Simulation summary

InNiGe (space group F-43m) by DFT-PBEsol => formation enthalpy -0.2 eV/atom
Rh5Cu(101) surface (space group P4/mmm), 10.4 Å film by DFT (LDA) => work function φ 5.0 eV
Ti5RhPd4 (space group P4/mmm), W substituting for Ti (W(Ti)) (site 3 of 3), 1 in 20 by r²SCAN-L => density of states within about 0.4 eV of the Fermi energy 1.163 states/eV per atom
HgIrCl6 (space group C2), sheet, 1 layer by r²SCAN+D3(BJ) => average nearest-neighbour interatomic distance 2.370 Å, thickness between the outermost atoms 2.692 Å, length of lattice vector a 6.486 Å
nickel(II) orthosilicate spinel, W substituting for Ni (W(Ni)), 25% W by DFT (r2SCAN) => length of lattice vector a 8.210 Å, ⟨d⟩ from the doped site to its 6 NNs 2.124 Å, ΔV/V (per-atom volumes) 6.321 %
Ca2Pd4InSn (space group P-3m1) by hybrid DFT (HSE06) => density of states within about 0.4 eV of the Fermi energy 0.374 states/eV per atom
Mg2Pt6B (space group P4/mmm) by hybrid DFT (HSE06) => density of states within about 0.4 eV of the Fermi energy 0.401 states/eV per atom
ordered In1.5Ga1.5Se4 (space group R-3m), Cl substituting for Se (Cl(Se)) (next to 2 Ga and 2 In), 1 in 16 by optB88-vdW => density of states within about 0.4 eV of the Fermi energy 0.305 states/eV per atom
elpasolite Cs2NaYbCl6 by hybrid DFT (HSE06) => density of states within about 0.4 eV of the Fermi energy 1.010 states/eV per atom
Ti2In2N (space group R-3m), neutral In-on-Ti antisite, 35-atom cell by hybrid DFT (HSE06) => density of states within about 0.4 eV of the Fermi energy 0.327 states/eV per atom
HfCrPt6 (space group P4/mmm), neutral Cr vacancy, 32-atom cell by DFT (r2SCAN) => density of states within about 0.4 eV of the Fermi energy 0.822 states/eV per atom, electron spin polarization in an energy window around E_F 29.64 %, total magnetization of the cell 9.005 μB, largest atomic spin magnetic moment 3.359 μB
YSc2S3 (space group P-3m1), neutral H in an interstitial position (H(i)), 24-atom cell by hybrid DFT (HSE06) => density of states within about 0.4 eV of the Fermi energy 0.392 states/eV per atom
Pd3Ni(0001) surface (space group P63/mmc), 8.8 Å film by DFT-PBEsol => density of states within about 0.2 eV of the Fermi energy 1.893 states/eV per atom, electron spin polarization in an energy window around E_F -63.83 %, largest atomic spin magnetic moment 0.978 μB
TaV5C6(010) surface (space group C2/m), 8.9 Å film by hybrid DFT (HSE06) (remark: doubtful: it includes the strain energy of another functional's geometry) => surface energy σ 3.1 J m⁻²
MgGa3(111) surface (space group Pm-3m), 9.5 Å film by DFT-PBEsol (remark: doubtful) => surface energy σ 0.6 J m⁻²
Hf4VS8Se2 (space group Cm), sheet, 1 layer by PET-OMat-S (machine-learned potential) (remark: doubtful: it includes the strain energy of another functional's geometry) => formation enthalpy -1.4 eV/atom
GaAl5P3As3 (space group Pmm2), neutral P vacancy (site 3 of 3), 24-atom cell by DFT-PBEsol => calculated maximum bandgap in the neighbourhood of the Fermi energy 0.658 eV, calculated electronic gap between occupied and empty levels 0.000 eV
Ag9Ga2Sn (space group P4/mmm), Pd substituting for Ag (Pd(Ag)) (site 2 of 4), 1 in 18 by DFT-PBEsol (remark: doubtful) => energy of substitution -0.8 eV
Ba9In4(101) surface (space group I4/m), 5.4 Å film by DFT (r2SCAN) => density of states within about 0.2 eV of the Fermi energy 0.768 states/eV per atom
InGa6P7 (space group P1), neutral P monovacancy (V(P)) (site 3 of 4), 28-atom cell, from the pure elements by r²SCAN+D4 => E_f 4.0 eV
ZrTi3N (space group Pm-3m), neutral antisite Ti on the Zr sublattice (Ti(Zr)), 35-atom cell by r²SCAN+SOC => density of states within about 0.4 eV of the Fermi energy 0.932 states/eV per atom
Al14GeP10Sb5 (space group C2) by r²SCAN+rVV10 => calculated maximum bandgap in the neighbourhood of the Fermi energy 0.711 eV, calculated electronic gap between occupied and empty levels 0.078 eV
NbGe(001) surface (space group P213), 10.2 Å film by DFT (r2SCAN) => average nearest-neighbour interatomic distance 2.646 Å, film thickness measured between the outermost atomic centers 8.572 Å, shortest nearest-neighbor distance 2.624 Å
MgZr3 (space group Pmmn) by DFT-PBEsol => density of states within about 0.2 eV of the Fermi energy 0.933 states/eV per atom
PtAgF6 (space group R-3), neutral H in an interstitial position (H(i)), 32-atom cell, from the pure elements by DFT (r2SCAN) => E_f -1.7 eV
SrTcO3(001) surface (space group C2/m), 12.3 Å film by DFT (r2SCAN) => surface energy σ 1.1 J m⁻²
TiP2O6F2 (space group P-3m1), sheet, 2 layers by HSE06+D3 => ionisation energy 9.1 eV
TaRu3B (space group Pm-3m), neutral Ta monovacancy (V(Ta)), 35-atom cell, from the pure elements by PET-OMAD-S (machine-learned potential) => E_f 4.5 eV
Ti2MnTe6 (space group P-3m1), neutral antisite Mn on the Ti sublattice (Mn(Ti)), 36-atom cell by DFT (LDA) => density of states within about 0.4 eV of the Fermi energy 0.574 states/eV per atom, electron spin polarization in an energy window around E_F 13.01 %, total magnetization of the cell 15.34 μB, largest atomic spin magnetic moment 3.708 μB
Ga4N3P, (11-20) film, about 8 Å thick (on the ordered crystal's own axes) by BEEF-vdW => EA 4.6 eV
La4Pt4MgIn (space group P4/m) by hybrid DFT (HSE06) => density of states within about 0.4 eV of the Fermi energy 0.545 states/eV per atom
Rb2MnSe2 (space group Ibam), neutral Rb monovacancy (V(Rb)), 30-atom cell by HSEsol (remark: not the ground state) => calculated maximum bandgap in the neighbourhood of the Fermi energy 2.153 eV, calculated electronic gap between occupied and empty levels 0.057 eV, total magnetization of the cell 29 μB, largest atomic spin magnetic moment 4.504 μB